W2RuSi3 (P3) was studied in r²SCAN, where its magnetic moment equals 0.00 μB/atom.

Within r²SCAN+rVV10, Ga2SiTe5 (Pnnm) is found to have a density of 5.18 g/cm^3, an energy above the convex hull of competing phases of 40 meV/atom and an atomization energy per atom of 3.16 eV/atom.